## K2TeAt6 in I4/m, #87
PET-MAD-S 1.6 (machine-learned potential) results
energy of formation: -0.9 eV per atom

## MgAg2SnS4 in I222, #23
HSE06 results
energy of formation: -0.6 eV per atom

## GdInS2 in R-3m
HSE06 results
energy of formation: -1.5 eV per atom

## KScTe2 in R-3m, #166
r2SCAN results
energy of formation: -1.5 eV per atom